First-principles data

[transition-state theory on rev-vdW-DF2//r²SCAN+rVV10] amorphous Al2O3 with 7.2 OH/nm², reaction O-H* + Mo(PhEt)2 → O-Mo(PhEt)(PhEt·H)* (Mo(PhEt)2 = bis(ethylbenzene)molybdenum) at a full inhibitor layer of bis(dimethylamino)dimethylsilane (bound by SiMe2(NMe2)2 + H* → SiC4H12N* + C2H7N; 1.8 per nm²), less one molecule per cell,, 1.11 nm² periodic slab, gas held at 10 Pa (remark: not checked against measurements; an unconfirmed saddle; one patch of a glass that a learned potential made; the slab has a lower form; with estimated vibrations): common logarithm of the rate coefficient for the reverse process (per second) at 250 °C = 9.8